Crystal & Symmetry & Case & Functional & Density of states within about 0.4 eV of the Fermi level [states/eV per atom] \\
\hline
Heusler ScPd2In & Fm-3m & Ni substituting for Pd, 1 in 16 & r2SCAN & 0.502 \\